Calculated properties

r²SCAN gives ScPtZn3 (space group P21/m) an EFG Vzz (Pt) of -13.7 ×10²¹ V/m² and an EFG asymmetry (Pt) of 0.41.